Computed values

HSE06 predicts that the complex formed by a zirconium atom occupying an aluminum lattice site and a titanium atom occupying an aluminum lattice site in 2H-aluminum nitride (charge +1, spin 1/2, about Cs symmetry, nucleus: N with 2 Al at 1.87 Å, 1 Zr at 2.03 Å and 1 Ti at 2.07 Å, 2.07 Å from the atom with the most spin) has an isotropic ¹⁴N hyperfine coupling a of -3.56 MHz, an axial ¹⁴N hyperfine coupling b (A∥ = a + 2b) of 1.69 MHz, a quadrupole coupling eQVzz/h of ¹⁴N of -1.06 MHz, a field-gradient asymmetry η of 0.25, a net spin on the atom (in its Voronoi cell) of 0.036 electrons and a net s spin on the atom (in its PAW sphere) of -0.001 electrons.